Simulation summary

1. SrRhGa₂ (space group Cmcm, #63): r2SCAN R(450 nm) 39 %, R(550 nm) 53 %, R(633 nm) 67 %, R(650 nm) 67 %
2. Chevrel-phase TmMo₆S₈: r2SCAN R(450 nm) 39 %, R(550 nm) 47 %, R(633 nm) 47 %, R(650 nm) 46 %
3. RhAg₃Zn₄ (space group P4/mmm, #123): r2SCAN R(450 nm) 53 %, R(550 nm) 68 %, R(633 nm) 77 %, R(650 nm) 78 %
4. Y6RuIr5 (space group Immm): r2SCAN R(450 nm) 31 %, R(550 nm) 50 %, R(633 nm) 66 %, R(650 nm) 67 %
5. LaScAl₄ (space group R3̄m, #166): r2SCAN R(450 nm) 56 %, R(550 nm) 60 %, R(633 nm) 61 %, R(650 nm) 61 %
6. Ni₂Rh₂Zn₃ (space group C2/m, #12): r2SCAN R(450 nm) 54 %, R(550 nm) 60 %, R(633 nm) 62 %, R(650 nm) 63 %
7. Sc₆PS₅ (space group C2/m, #12): r2SCAN R(450 nm) 6 %, R(550 nm) 38 %, R(633 nm) 64 %, R(650 nm) 68 %
8. Ba₃Zn₂In₃ (space group C2/m, #12): r2SCAN R(450 nm) 45 %, R(550 nm) 53 %, R(633 nm) 58 %, R(650 nm) 59 %
9. HP-ErAgSn: r2SCAN R(450 nm) 51 %, R(550 nm) 50 %, R(633 nm) 48 %, R(650 nm) 48 %
10. La₂MgBi (space group P4/mmm, #123): r2SCAN+rVV10 R(450 nm) 50 %, R(550 nm) 57 %, R(633 nm) 52 %, R(650 nm) 51 %
11. TaSn₂ (space group I4/mcm, #140): r2SCAN R(450 nm) 49 %, R(550 nm) 48 %, R(633 nm) 50 %, R(650 nm) 51 %
12. Sr₂Pd₆SiP (space group R3̄m, #166): r2SCAN R(450 nm) 48 %, R(550 nm) 48 %, R(633 nm) 47 %, R(650 nm) 46 %
13. Mg₂RhIn₂ (space group Ibam, #72): r2SCAN R(450 nm) 63 %, R(550 nm) 68 %, R(633 nm) 66 %, R(650 nm) 67 %
14. NdAuSn (space group P6₃mc, #186): r2SCAN R(450 nm) 48 %, R(550 nm) 59 %, R(633 nm) 60 %, R(650 nm) 59 %
15. MgGaSn₂ (space group P4/mmm, #123): r2SCAN R(450 nm) 82 %, R(550 nm) 82 %, R(633 nm) 85 %, R(650 nm) 86 %
16. MgTi2Co3 (space group P4/mmm): r2SCAN R(450 nm) 53 %, R(550 nm) 53 %, R(633 nm) 51 %, R(650 nm) 51 %
17. ZrAl2Ge (space group I4/mmm): r2SCAN R(450 nm) 59 %, R(550 nm) 58 %, R(633 nm) 58 %, R(650 nm) 57 %
18. Ca₅Sn₂ (space group Cccm, #66): r2SCAN R(450 nm) 49 %, R(550 nm) 53 %, R(633 nm) 53 %, R(650 nm) 53 %
19. Na₃Sr(BO₃)₂ (space group P3̄m1, #164): r2SCAN R(450 nm) 4 %, R(550 nm) 2 %, R(633 nm) 6 %, R(650 nm) 8 %
20. D019 MoCo3 (space group P63/mmc): r2SCAN R(450 nm) 69 %, R(550 nm) 66 %, R(633 nm) 66 %, R(650 nm) 66 %
21. SrAu3Ge2 (space group C2/m): r2SCAN R(450 nm) 48 %, R(550 nm) 56 %, R(633 nm) 57 %, R(650 nm) 57 %
22. BiIrS₂ (space group R3̄m, #166): r2SCAN R(450 nm) 40 %, R(550 nm) 42 %, R(633 nm) 40 %, R(650 nm) 41 %
23. La₁₂Ru₃In₂ (space group I4/mmm, #139): r2SCAN R(450 nm) 57 %, R(550 nm) 60 %, R(633 nm) 62 %, R(650 nm) 62 %
24. Y₄PdPt₂ (space group R3̄m, #166): r2SCAN R(450 nm) 31 %, R(550 nm) 43 %, R(633 nm) 56 %, R(650 nm) 59 %
25. PtZn₅ (space group C2/m, #12): r2SCAN R(450 nm) 64 %, R(550 nm) 70 %, R(633 nm) 69 %, R(650 nm) 70 %
26. V₄Al₅ (space group I4/mmm, #139): r2SCAN R(450 nm) 55 %, R(550 nm) 56 %, R(633 nm) 53 %, R(650 nm) 52 %
27. Zr₂CrRh (space group P4/mmm, #123): r2SCAN R(450 nm) 48 %, R(550 nm) 53 %, R(633 nm) 61 %, R(650 nm) 61 %
28. La₂Cu₂Al₃ (space group C2/m, #12): r2SCAN R(450 nm) 59 %, R(550 nm) 59 %, R(633 nm) 57 %, R(650 nm) 56 %
29. LiNbOsAl (space group F4̄3m, #216): r2SCAN R(450 nm) 43 %, R(550 nm) 49 %, R(633 nm) 48 %, R(650 nm) 49 %
30. Ca₂NiSn₈ (space group P4/mmm, #123): r2SCAN R(450 nm) 70 %, R(550 nm) 76 %, R(633 nm) 77 %, R(650 nm) 78 %
31. Ag₈Sn₃ (space group C2/m, #12): r2SCAN R(450 nm) 65 %, R(550 nm) 70 %, R(633 nm) 73 %, R(650 nm) 73 %
32. MgNi3Si6 (space group R-3m): r2SCAN R(450 nm) 46 %, R(550 nm) 44 %, R(633 nm) 43 %, R(650 nm) 43 %